DFT results

r2SCAN molecular dynamics predicts that the recoil ejection of H from the surface of HF/Si(100) at a coverage of 5.1 HF per nm² (starting from the clean p(2×2) buckled-dimer surface) (H knocked outward at 0° to the surface normal, no atom higher, 1 H-Si bond to the substrate, 1.18 nm² supercell at 0 K) (remark: this method missed its lab check on differences between elements' cohesive energies) has a minimum recoil kinetic energy needed to escape the surface of 3.61 eV and a threshold recoil energy as a multiple of the removal energy without relaxation of 1.03.